Calculated properties

With r2SCAN, we obtain for an antimony-for-tin substitution in La1 Pt1 Sn1 (P31m) (1 in 9) an a of 7.715 Å, a unit-cell edge length c of 4.203 Å, a mean distance between the dopant and its 12 nearest neighbours of 3.264 Å and a relative change in mean atomic volume of 0.438 %.
With r2SCAN, we obtain for Mn substituting for Cr in L12 CrNi3 (Pm-3m) (1 in 8) an a of 3.525 Å, a mean distance between the dopant and its 12 nearest neighbours of 2.510 Å and a relative change in mean atomic volume of -0.076 %.
With r2SCAN, we obtain for Ti substituting for Hf (11-fold site) in Hf2Ge (P-62m) (1 in 18) an a of 7.329 Å, a unit-cell edge length c of 3.730 Å, a mean distance between the dopant and its 11 nearest neighbours of 3.034 Å and a relative change in mean atomic volume of -0.663 %.
Calculations on Al substituting for Ga in GaSiTe4 (I-4) (1 in 8) with r2SCAN yield an a of 6.046 Å, a unit-cell edge length c of 10.71 Å, a mean distance between the dopant and its 4 nearest neighbours of 2.630 Å and a relative change in mean atomic volume of 0.166 %.
With r2SCAN, we obtain for a sulfur-for-nitrogen substitution (site 1 of 6) in In2 N6 Sc3 Y1 (P3m1) (1 in 24) an a of 3.295 Å, a unit-cell edge length c of 16.06 Å, a mean distance between the dopant and its 6 nearest neighbours of 2.480 Å and a relative change in mean atomic volume of 2.112 %.
With r2SCAN, we obtain for Ni3 O6 Tl1 (C2/m) an a of 4.856 Å, a b-axis length of 8.419 Å, a unit-cell edge length c of 6.702 Å, a mass per unit volume of 5.953 g cm⁻³, a mean nearest-neighbour (NN) spacing of 1.973 Å and a lattice parameter β (conventional cell) of 104.0 deg.
Calculations on Cd2 Mg1 S1 Te2 (P3m1) with r2SCAN yield an a of 4.451 Å and a unit-cell edge length c of 10.93 Å.
With PBEsol, we obtain for Co4PdNi (P-6m2) an a of 2.534 Å and a unit-cell edge length c of 12.14 Å.
With r2SCAN+D3(BJ), we obtain for a tellurium-for-phosphorus substitution (site 2 of 2) in Hg1 P2 (Cm) (1 in 24) an a of 5.689 Å, a b-axis length of 3.285 Å, a unit-cell edge length c of 7.567 Å, a mean distance between the dopant and its 3 nearest neighbours of 2.651 Å and a relative change in mean atomic volume of 0.960 %.
With r2SCAN, we obtain for a selenium-for-oxygen substitution (site 3 of 5) in Ba1 O3 Ti1 (C2221) (1 in 18) an a of 5.909 Å, a b-axis length of 10.04 Å, a unit-cell edge length c of 14.44 Å, a mean distance between the dopant and its 2 nearest neighbours of 2.586 Å and a relative change in mean atomic volume of 7.206 %.
Calculations on a (100) slab of Mo1 V3 (about 9 Å thick ({100} on the underlying cubic axes)) with PBEsol yield an a of 4.256 Å, a b-axis length of 8.453 Å, a mean nearest-neighbour (NN) spacing of 2.479 Å and a vertical distance between the top and bottom atoms of 7.417 Å.
With r2SCAN, we obtain for ordered Cd0.5Zn0.5S (I-4m2) an a of 7.973 Å and a unit-cell edge length c of 11.27 Å.